Simulation summary

* Tl3BSe3 in P21/m, interstitial B: HSE06 hybrid DFT (remark: further charges may be stable) triple donor level (3+/2+) above E_v 0.30 eV, triple donor level (3+/2+) below E_c 0.94 eV, double donor level (2+/+) above E_v 0.31 eV, double donor level (2+/+) below E_c 0.92 eV, donor level (+/0) above E_v 0.64 eV, donor level (+/0) below E_c 0.60 eV